Computed values

| Formula | Space group | Method | ΔH_mix relative to Li3LaCS (P3m1) and Li3LaCSe (P3m1) [meV/atom] |
|---|---|---|---|
| Li6La2C2SeS | #8 | PBE | 2.756 |